Computed values

Compound; Space group; System; Method; Remark; Result; experimental value
fluorite calcium fluoride; -; -; PBE0@PBE; -; calculated band gap 10.03 eV; band gap = 12.0 eV (fluorite)
rutile iridium oxide; -; tantalum substituting for iridium, 1 out of 8; vdW-DF-C09; doubtful: it includes the strain energy of another functional's geometry; substitution energy -5.87 eV; -
TaRuN; P4/nmm; neutral Ta vacancy, 24-atom cell, from the pure elements; DFT (PBE); -; defect formation energy 1.01 eV; -
ZrPtS2Se2; Pm; -; MACE-MPA-0+D3(BJ) (machine-learned potential); -; volume 21.7 Å³ per atom; -